Compound  Symmetry  System  Method  Result
SiTeS₄  P2/m  -  HSE06+D3(BJ)  calculated smallest direct gap 0.793 eV; hole mass (harmonic mean over directions) 0.294 m_e
WGe₂  I4/mmm  -2% biaxial strain parallel to (001)  WC+SOC  density of states within about 0.2 eV of the Fermi level 0.304 states/eV per atom; mean Fermi velocity 4.754 10⁵ m/s